First-principles data

RPBE on r2SCAN geometries predicts that vacancy-assisted iridium migration in RhAl (space group Pm-3m, No. 221) (Ir substituting for Al together with an Al vacancy as the initial state, whose lowest-energy solute-vacancy complex places Ir on an Rh site) (remark: not checked against measurements; an upper bound; activation energies built on it missed their lab check) has a migration barrier (in all three dimensions) of 2.10 eV and a top of the highest hop in which the guest moves (above the lowest guest-vacancy pair) of 1.78 eV.